Computed values

Q: What does mBJ give for Zn5S3Se2 (R3m) (+4.5% shear strain between [11-20] and [1-100])?
A: The computed band gap is 2.87 eV.

Task: estimate the PBE0 result for ScAlB2N4 (Pm) (on the lattice of GaAlB2N4).
Answer: computed band gap 4.65 eV